Computed values

Compound  Symmetry  System  Functional  Remark  Electron effective mass [m_0]
GeS  -  free-standing 2D crystal  LDA  -  0.10
AlGa$_3$P$_2$Sb$_2$  #38  -  PBEsol  doubtful: the gap is so narrow that the bands may be inverted  0.06
ordered InTe$_{0.5}$Se$_{0.5}$  -  free-standing 2D crystal, under an in-plane biaxial strain of +1%  LDA  -  0.37
TiSiC$_2$  #186  -  PBE  -  0.72
GaIn$_2$ScO$_6$  #146  -  LDA  -  0.28
Ag$_6$STeI$_2$  #5  uniaxially strained by -0.75% along [001]  PBE  -  0.09
HfSiC$_2$  #156  -  PBE  -  0.56
ordered Sn$_{0.25}$Ge$_{0.75}$Se  #6  -  LDA  -  0.21